[ωB97M-V//ωB97X-D3(BJ)] the gas-phase dissociation V(O)Me2⁺ → VMe2 + O⁺ (remark: not checked against measurements; unsure, as CCSD(T) disagrees): fragmentation energy at 0 K = 11.85 eV
[ωB97M-V//ωB97X-D3(BJ)] gas-phase fragmentation of SnH2I2⁺ to I⁺ and neutral SnH2I (remark: not checked against measurements): fragmentation energy at 0 K = 3.78 eV
[ωB97M-V//ωB97X-D3(BJ)] gas-phase dissociation SnCl(NMe2)2⁺ → SnCl(NMe2)⁺ + NMe2 (remark: not checked against measurements; a ground state's spin is unsure; a structure keeps a stray imaginary mode): fragmentation energy at 0 K = 1.54 eV
[ωB97M-V//ωB97X-D3(BJ)] gas-phase dissociation MoCpH(CO)2⁺ → MoH(CO)2 + Cp⁺ (remark: not checked against measurements): fragmentation energy at 0 K = 5.63 eV
[ωB97M-V//ωB97X-D3(BJ)] the gas-phase dissociation BBr2(SH)⁺ → BBr2 + SH⁺ (remark: not checked against measurements): fragmentation energy at 0 K = 4.85 eV
[ωB97M-V//ωB97X-D3(BJ)] gas-phase dissociation F3NO⁻ → NF3⁻ (much stretched) + O (remark: not checked against measurements): fragmentation energy at 0 K = 4.38 eV
[ωB97M-V//ωB97X-D3(BJ)] the gas-phase dissociation TiF3Cl⁻ → TiF2Cl + F⁻ (remark: not checked against measurements): fragmentation energy at 0 K = 4.32 eV
[ωB97M-V//ωB97X-D3(BJ)] gas-phase dissociation RhCp(OH2)⁻ (in loosely held pieces) → Rh(OH2) + Cp⁻ (remark: not checked against measurements; a ground state's spin is unsure): fragmentation energy at 0 K = 1.85 eV
[ωB97M-V//ωB97X-D3(BJ)] gas-phase dissociation InMe3(C2H4)⁺ → InMe2(C2H4) + CH3⁺ (remark: not checked against measurements): fragmentation energy at 0 K = 4.73 eV
[ωB97M-V//ωB97X-D3(BJ)] gas-phase dissociation TiCpMe⁺ → TiCp + CH3⁺ (remark: not checked against measurements; a ground state's spin is unsure): fragmentation energy at 0 K = 6.58 eV
[ωB97M-V//ωB97X-D3(BJ)] gas-phase dissociation SiCpH2⁻ (rearranged) → SiCpH + H⁻ (remark: not checked against measurements): fragmentation energy at 0 K = 2.95 eV
[ωB97M-V//ωB97X-D3(BJ)] gas-phase dissociation Si2F6⁻ → SiF3⁻ + SiF3, parent molecule: hexafluorodisilane (remark: not checked against measurements): fragmentation energy at 0 K = 1.80 eV
[ωB97M-V//ωB97X-D3(BJ)] splitting of CH3CF2CH3⁺ in vacuum into neutral CH3CF2 and the CH3 cation, parent molecule: 2,2-difluoropropane (remark: not checked against measurements): fragmentation energy at 0 K = 2.76 eV
[ωB97M-V//ωB97X-D3(BJ)] the gas-phase dissociation Me2S2⁺ → CH3SS⁺ + CH3, parent molecule: dimethyl disulfide (remark: not checked against measurements): fragmentation energy at 0 K = 3.11 eV
[ωB97M-V//ωB97X-D3(BJ)] removal of one neutral hydrogen atom from gaseous CH2SiH3⁻ to leave SiH3CH⁻, parent molecule: silylmethyl radical (remark: not checked against measurements): fragmentation energy at 0 K = 4.27 eV
[ωB97M-V//ωB97X-D3(BJ)] the gas-phase dissociation GeMeEt⁻ → GeMe⁻ + C2H5 (remark: not checked against measurements): fragmentation energy at 0 K = 2.35 eV